[r2SCAN] TiTaN2 (I4_1/amd), Bi on the Ti site, ordered alloy: partial charge on bismuth from Bader analysis = 1.67 e, local magnetic moment on Bi = 0 μ_B, relaxation volume ΔV_rel = 15.4 Å^3, shortest Bi-N interatomic distance = 2.31 Å